{"formula": "L12 PdCu3", "sg": "Pm-3m, No. 221", "case": "biaxially strained by +2% in the (111) plane", "xc": "PET-OMAD-S (machine-learned potential)", "remark": "without LO-TO splitting", "top zone-centre optical mode [cm-1]": 242}